DFT results

With r2SCAN, we obtain for Cu3Ge (#139) an average volume per atom of 12.4 Å³/atom. With r2SCAN's bands fitted to HSE06's (with spin-orbit coupling), we obtain for KTl3Cu4O4 (#5) (temperature: 300, bands: hse06, carriers: holes, doping: 19) an energy gap E_g of the band structure used, at the HSE06+SOC level of 1.48 eV. With r2SCAN+rVV10, we obtain for PbSn3O8 (#3) a crystallographic density D_x of 7.84 g/cm³, a formation energy ΔE_cp relative to the most competing phases of 19 meV per atom and an atomisation energy per atom of 4.73 eV/atom. Calculations on Na9Cu7O8 (#38) with r2SCAN+U yield an E_f of -1.19 eV/atom. Calculations on Ru4Pd2Ag7Zn2Ge2Si (#123) with PBEsol yield a net spin moment of 0.00 μB/atom. Calculations on ScZrNb4Cu3 (#129) with linear response in PBEsol yield an electron-phonon interaction constant λ of 1.01. With r2SCAN, we obtain for SnB12Cl12 (#8) a calculated band gap of 3.23 eV. With Boltzmann equation in r2SCAN+rVV10, we obtain for CuPd3O4 (#65) a r2SCAN BTE coherent share of κ_lat at room temperature of 0.21 % and a ⟨Γ/ω⟩ (phonon BTE, r2SCAN, 300 K) of 0.43 %.